Computed values

Q: What does GGA-PBEsol give for tetragonal Al1 Mg3 Pd4 (space group I4/mmm)?
A: The bulk resistivity at room temperature is 6 micro-ohm cm.

Q: What does r²SCAN+D3(BJ) give for monoclinic Ca1 Ge1 O8 Si1 Sr3 (space group C2)?
A: The calculated VBM–CBM gap is 4.4 eV.

Task: estimate the PET-MAD-S 1.6 (machine-learned potential) result for tetragonal Pt5 Sb1 Zr1 (space group P4/mmm).
Answer: incompressibility 145 GPa

Task: estimate the BEEF-vdW result for CuAu-ordered copper indium disulfide (space group P4̄m2) ((100) in-plane biaxial strain of +3%).
Answer: strain energy 12.95 meV per atom and average in-plane stress (tensile positive) 3.103 GPa

Task: estimate the GGA-PBEsol result for orthorhombic zirconium(IV) molybdate.
Answer: minimum optical phonon frequency ω_min at the Γ point (imaginary modes negative) 28.17 cm-1, one-third of the trace of the high-frequency dielectric tensor 3.754 and orientationally averaged refractive index in the long-wavelength limit 1.937

Task: estimate the HSE result for orthorhombic Ca1 O2 Sb2 Sc2 Sr1 (space group Pmm2).
Answer: formation enthalpy -2.2 eV/atom

Q: What does GGA-PBEsol give for WRuSi2 (space group P-6m2)?
A: The mean atomic volume is 14 Å³/atom.

Q: What does GGA-PBEsol give for rhombohedral B1 Mg1 (space group R3̄m)?
A: The C13 is 16.29 GPa, the C33 is 174.1 GPa, the C44 is 23.38 GPa and the VRH Poisson's ratio is 0.230.

Task: estimate the rVV10 result for trigonal Mo1 S1 Se3 V1 (space group P3m1).
Answer: calculated VBM–CBM gap 0.0 eV

Q: What does r²SCANh give for cubic Ca₂Ta₂O₇ (calcium pyrotantalate) (space group Fd3̄m) (under 5 GPa)?
A: The calculated direct band gap is 3.581 eV.

Task: estimate the HSE result for TiP-type molybdenum monocarbide (under 4 GPa).
Answer: density of electronic states g(E) within roughly 0.2 eV on either side of the Fermi level 0.269 states/eV per atom

Q: What does GGA-PBEsol give for monoclinic Cu1 Ga1 S1 Te1 (space group Cc)?
A: The mean atomic volume is 22 Å³/atom.

Task: estimate the GGA-PBEsol result for cubic Ba2 Ir1 O6 Zn1 (space group Fm3̄m) ((001) in-plane biaxial strain of +1%) (remark: not the ground state; doubtful: two programs disagree under PBEsol).
Answer: density of electronic states g(E) within roughly 0.2 eV on either side of the Fermi level 0.372 states/eV per atom and spin polarization around the Fermi energy 35.19 %

Task: estimate the GGA-PBEsol result for monoclinic Br1 H1 I1 Rb1 (space group Pm).
Answer: minimum optical phonon frequency ω_min at the Γ point (imaginary modes negative) 31.58 cm-1, one-third of the trace of the high-frequency dielectric tensor 2.757 and orientationally averaged refractive index in the long-wavelength limit 1.661

Q: What does PET-OMAD-S (machine-learned potential) give for tetragonal Cu5 Ni1 Pt2 (space group I4/mmm) ((100) in-plane biaxial strain of -2%)?
A: The mean atomic volume is 12 Å³/atom.

Task: estimate the r²SCAN+SOC result for hexagonal Ag6 Al1 Ga3 Sr2 (space group P6̄m2) (remark: doubtful).
Answer: density of electronic states g(E) within roughly 0.4 eV on either side of the Fermi level 0.407 states/eV per atom